Ba2 C4 Ca1 O12 Sr1 (Pm) / r2SCAN+rVV10 / alloy formation enthalpy from the P21/m parent compounds BaCaC2O6 and BaSrC2O6 3.714 meV per atom